{"compound": "Mg2ZnN2", "space_group": "C2/m, monoclinic", "method": "GGA-PBEsol", "B_0 [GPa]": 93}